DFT results

film of LaSeF (101̄0) on SiGe (110) | r2SCAN+rVV10 | W_sep 0.661 J m⁻² | minimum distance across the interface d_min 1.70 Å | interface dipole -0.970 eV
film of BaSnO₃ (100) on InGaAs₂ (001) [zincblende (100)] | r2SCAN+rVV10 | W_sep 1.45 J m⁻² | minimum distance across the interface d_min 1.85 Å | interface dipole 0.181 eV
film of TaC (100) on Ta₂C (011̄1), lattice match 2 | r2SCAN+rVV10 | W_sep 3.15 J m⁻² | minimum distance across the interface d_min 2.13 Å | V_CPD -0.899 eV
Fm-3m NaCl(100) on R-3m Ba3As2O8(01-12) | r2SCAN+rVV10 | W_sep 0.485 J m⁻² | minimum distance across the interface d_min 2.28 Å | interface dipole 0.714 eV
film of SrF₂ (111) on Mg₂Sn (111) | r2SCAN+rVV10 | W_sep 0.535 J m⁻² | minimum distance across the interface d_min 2.01 Å | interface dipole -1.34 eV
film of ZnO (112̄0) on AlInP₂ (100) [zincblende (110)], lattice match 2 | r2SCAN+rVV10 | W_sep 1.35 J m⁻² | minimum distance across the interface d_min 1.80 Å | interface dipole 0.207 eV
P-3m1 La2O3(01-11) on Pcca BiGaO3(001) | r2SCAN+rVV10 | W_sep 1.10 J m⁻² | minimum distance across the interface d_min 1.87 Å | interface dipole -1.75 eV
film of SnO₂ (100) on Sr₂Nb₂O₇ (010) | r2SCAN+rVV10 | W_sep 0.586 J m⁻² | minimum distance across the interface d_min 2.27 Å | interface dipole 1.07 eV
I41/a CaWO4(112) on P63mc CdSe(10-10), fit 2 | r2SCAN+rVV10 | W_sep 0.620 J m⁻² | minimum distance across the interface d_min 2.30 Å | interface dipole -0.218 eV
film of BeO (101̄0) on BeSe (100) | r2SCAN+rVV10 | W_sep 0.775 J m⁻² | minimum distance across the interface d_min 1.61 Å | interface dipole -1.62 eV
film of Pt (111) on LaGaO₃ (110) | r2SCAN+rVV10 (remark: this method failed a lab check: work of separation) | W_sep 1.21 J m⁻²
film of KMgF₃ (100) on AlAs (100) | r2SCAN+rVV10 | W_sep 0.971 J m⁻² | minimum distance across the interface d_min 1.81 Å | interface dipole -1.55 eV
film of TbZn (110) on rhombohedral Al₂O₃ (011̄2) | r2SCAN+rVV10 (remark: this method failed a lab check: work of separation) | W_sep 1.45 J m⁻²
F-43m ZnSe(110) on P63/mmc MoSe2(0001) | r2SCAN+rVV10 | W_sep 0.242 J m⁻² | minimum distance across the interface d_min 3.54 Å | interface dipole 0.0153 eV
Fm-3m LiF(100) on Pm-3m LaAlO3(110) | r2SCAN+rVV10 | W_sep 0.551 J m⁻² | minimum distance across the interface d_min 1.90 Å | interface dipole -0.801 eV
Pnma IrGe(011) on P63mc AlN(11-20) | r2SCAN+rVV10 (remark: this method failed a lab check: work of separation) | W_sep 1.84 J m⁻²
film of NaCl (100) on SrNb₂O₆ (011) | r2SCAN+rVV10 | W_sep 0.607 J m⁻² | minimum distance across the interface d_min 2.44 Å | interface dipole 1.33 eV
film of BaMoO₃ (100) on Ge (100), lattice match 3 | r2SCAN+rVV10 (remark: this method failed a lab check: work of separation) | W_sep 1.30 J m⁻²
film of ScAs (100) on SnO₂ (100) | r2SCAN+rVV10 (remark: this method failed a lab check: work of separation) | W_sep 1.04 J m⁻²
film of NaF (100) on K₂S₃ (010) | r2SCAN+rVV10 | W_sep 0.353 J m⁻² | minimum distance across the interface d_min 2.63 Å | interface dipole 0.644 eV
Fm-3m Au(100) on Fm-3m ScAs(100) | r2SCAN+rVV10 | W_sep 1.63 J m⁻² | minimum distance across the interface d_min 2.52 Å | V_CPD 0.807 eV
film of Pd (111) on BeO (0001)A | r2SCAN+rVV10 (remark: this method failed a lab check: work of separation) | W_sep 1.05 J m⁻²
film of NaBr (100) on hexagonal BN (0001), lattice match 2 | r2SCAN+rVV10 | W_sep 0.240 J m⁻² | minimum distance across the interface d_min 3.50 Å | interface dipole 0.197 eV
film of MgAu (100) on MgO (100) | r2SCAN+rVV10 (remark: this method failed a lab check: work of separation) | W_sep 0.683 J m⁻²
P63/mmc MoS2(0001) on Pcca BiGaO3(010) | r2SCAN+rVV10 | W_sep 0.228 J m⁻² | minimum distance across the interface d_min 3.60 Å | interface dipole 0.127 eV
film of Fe (100) on Ba₂SnO₄ (001) | r2SCAN+rVV10 (remark: this method failed a lab check: work of separation) | W_sep 1.04 J m⁻²
film of LiF (100) on Bi₂TeO₅ (100) | r2SCAN+rVV10 | W_sep 0.381 J m⁻² | minimum distance across the interface d_min 2.11 Å | interface dipole 0.244 eV
film of Cu₃Al (001) on MgBr₂ (0001), lattice match 2 | r2SCAN+rVV10 (remark: this method failed a lab check: work of separation) | W_sep 0.284 J m⁻²
film of MgB₂ (0001) on ZrMo₂ (111) | r2SCAN+rVV10 | W_sep 7.51 J m⁻² | minimum distance across the interface d_min 2.39 Å | V_CPD 2.52 eV
film of Ti (0001) on cubic C (100), lattice match 3 | r2SCAN+rVV10 (remark: this method failed a lab check: work of separation) | W_sep 5.91 J m⁻²
film of LiBr (110) on Cu₂ZnGeS₄ (110), lattice match 2 | r2SCAN+rVV10 | W_sep 0.504 J m⁻² | minimum distance across the interface d_min 2.39 Å | interface dipole -0.0679 eV
Re (0001) on a tungsten carbide-structured MoC (101̄1) substrate | r2SCAN+rVV10 | W_sep 4.62 J m⁻² | interfacial work of adhesion (bounded above by 2γ of the metal) 4.62 J m⁻² | contact angle 63.8 degrees | vertical distance across the interface 2.14 Å